reaction MoCp(CO)2(NO)* → Mo(cyclo[CCHCHCHCH])(CO)2(NO)* + H* on Mo(321) | harmonic transition-state theory on rev-vdW-DF2 (remark: this method missed its lab check on barriers; it probably has a faster way to split) | log10(kf/s⁻¹) at 200 °C 2.0 | log10(kf/s⁻¹) at 300 °C 3.9 | log10(kf/s⁻¹) at 400 °C 5.2 | log10(k_rev/s⁻¹) at 300 °C, per site at unit coverages -2.4 | log10 of the reactive sticking coefficient at 300 °C 0.0
the reaction RhO(cod)* → RhO* + cod* on Rh(211), cod: 1,5-cyclooctadiene | harmonic transition-state theory on RPBE//rev-vdW-DF2 | log10(kf/s⁻¹) at 200 °C 6.8 | log10(kf/s⁻¹) at 300 °C 7.9 | log10(kf/s⁻¹) at 400 °C 8.7 | log10(k_rev/s⁻¹) at 300 °C, per site at unit coverages 4.3
Al(CH3)2Cl* → Al(CH3)Cl* + CH3* on the Al-terminated γ-TiAl (110) surface | harmonic transition-state theory on optB88-vdW//rev-vdW-DF2 (remark: the same calculation in rev-vdW-DF2 missed its lab check on barriers) | log10(kf/s⁻¹) at 200 °C 11.9 | log10(kf/s⁻¹) at 300 °C 12.0 | log10(kf/s⁻¹) at 400 °C 12.1 | log10(k_rev/s⁻¹) at 300 °C, per site at unit coverages 10.5 | log10 of the reactive sticking coefficient at 300 °C 0.0
conversion of adsorbed CHC and adsorbed oxygen into adsorbed C2 and adsorbed OH on Ru(0001) | harmonic transition-state theory on RPBE//rev-vdW-DF2 | log10 k_fwd (s⁻¹ per site, unit coverages) at 200 °C -7.5 | log10 k_fwd (s⁻¹ per site, unit coverages) at 300 °C -3.8 | log10 k_fwd (s⁻¹ per site, unit coverages) at 400 °C -1.2 | log10(k_rev/s⁻¹) at 300 °C, per site at unit coverages 6.3